At the r2SCAN ΔSCF on r2SCAN+rVV10 geometries level, a surface Zn atom (bonded to 4 O; 1.3 Å below the adsorbate-free surface's top heavy atom; one of 3 alike) beside intact adsorbed Si2H6 on (0001)-oriented wurtzite-phase ZnO, surface-hydroxylated to 5.6 bridging OH groups/nm² (coverage 0.92 × 10¹⁴ cm⁻²) (remark: its lab check passed, but had no case like this; the slab has an unscreened polarization field; the slab's own field lowers the top's lines by roughly 0.2 eV against the substrate's; at best metastable, as a reacted form is lower; a bond of the surface opens) shows a Zn 2p3/2 BE shift from the substrate signal of 0.60 eV and an initial-state part of BE(Zn 2p3/2) − BE(substrate Zn 2p3/2) of 0.37 eV.